Calculated properties

| Formula | Symmetry | Theory | Result |
|---|---|---|---|
| CsKVCl6 | Cm, #8 | r2SCAN+U+rVV10 | magnitude of the K quadrupole coupling constant 0.607 MHz; highest pure quadrupole resonance frequency of potassium 0.331 MHz; zz component of the V electric-field-gradient tensor in its principal axis system 9.65 ×10²¹ V/m²; V quadrupolar asymmetry parameter η_Q 0.10; magnitude of the V quadrupole coupling constant 12.1 MHz; highest pure quadrupole resonance frequency of vanadium 2.60 MHz |
| CaCoPtGe2 | I-4m2, #119 | r²SCAN | density of states at the Fermi level with spin-orbit coupling 0.35 per eV per atom |
| BaCuIn2Ge | I4mm | r²SCAN | mean net atomic charge of Ba from Bader analysis 1.23 e; mean net atomic charge of Cu from Bader analysis -0.41 e; mean net atomic charge of In from Bader analysis 0.03 e; mean net atomic charge of Ge from Bader analysis -0.87 e |
| Y3NbN4 | Cmmm, #65 | r²SCAN | spectral reflectance R(λ) at 450 nm 19 %; spectral reflectance R(λ) at 550 nm 15 %; spectral reflectance R(λ) at 633 nm 41 %; spectral reflectance R(λ) at 650 nm 47 % |